Calculated properties

skutterudite cobalt triarsenide, small hole polaron; r2SCAN (remark: no self-trapped carrier was found); trapping energy 0.00 eV
AgAlHg$_{2}$Te$_{4}$ [I$\bar{4}$2m, #121], small electron polaron; r2SCAN+rVV10 (remark: no self-trapped carrier was found); trapping energy 0.00 eV
sinnerite (As$_{4}$Cu$_{6}$S$_{9}$), small hole polaron; r2SCAN (remark: no self-trapped carrier was found); trapping energy 0.00 eV
gamma-tantalum oxynitride, small hole polaron; r2SCAN; trapping energy 0.16 eV; level above valence band 0.88 eV; distortion energy 0.72 eV
InS$_{3}$Sb [Pnma, #62], small electron polaron; r2SCAN+rVV10 (remark: no self-trapped carrier was found); trapping energy 0.00 eV
Sn2O3 [R-3], self-trapped electron; r2SCAN+rVV10; trapping energy 0.11 eV; level below conduction band 0.91 eV; distortion energy 0.80 eV
GeMg$_{2}$N$_{4}$Sn [Pmn2$_{1}$, #31], small hole polaron; r2SCAN; trapping energy 0.19 eV; level above valence band 0.63 eV; distortion energy 0.44 eV
Lu(SeO3)F [P21/m], self-trapped electron; r2SCAN; trapping energy 1.26 eV; level below conduction band 3.49 eV; distortion energy 2.23 eV; hopping barrier 0.68 eV
half-Heusler RuSbTa, small hole polaron; r2SCAN (remark: no self-trapped carrier was found); trapping energy 0.00 eV
stannite-type CZGSe, small electron polaron; r2SCAN (remark: no self-trapped carrier was found); trapping energy 0.00 eV
C$_{9}$H$_{5}$CrNO$_{4}$ [P2$_{1}$/c, #14], small electron polaron; r2SCAN+rVV10 (remark: the carrier may be free); trapping energy 0.25 eV; level below conduction band 0.57 eV; distortion energy 0.32 eV
BGeLiO$_{4}$ [I$\bar{4}$, #82], small electron polaron; r2SCAN; trapping energy 0.52 eV; level below conduction band 2.40 eV; distortion energy 1.88 eV; hopping barrier 0.52 eV
Bi4(P2Se6)3 [P-1], self-trapped electron; r2SCAN+rVV10; trapping energy 0.04 eV; level below conduction band 0.46 eV; distortion energy 0.42 eV
Al$_{4}$B$_{6}$O$_{15}$ [R3, #146], small electron polaron; r2SCAN; trapping energy 1.02 eV; level below conduction band 3.49 eV; distortion energy 2.47 eV
Hf$_{2}$S$_{6}$Te [C2/m, #12], small electron polaron; r2SCAN+rVV10 (remark: no self-trapped carrier was found); trapping energy 0.00 eV
arsenopyrite-type rhodium diphosphide, small hole polaron; r2SCAN (remark: no self-trapped carrier was found); trapping energy 0.00 eV